{"formula": "zinc-blende GaAs", "sg": "F-43m", "case": "Be on Ga's site next to O on As's site, charge -1, spin 1/2, about Cs symmetry, nucleus: As with 4 Ga at 2.46 Å, 6.21 Å from the atom with the most spin, mean of 2 alike", "xc": "r²SCAN on HSE06 geometries", "remark": "this charge is never the stable one; rough, as it's sensitive to the k-mesh; the sign means little, as η is near 1", "CQ(⁷⁵As) [MHz]": -6.07}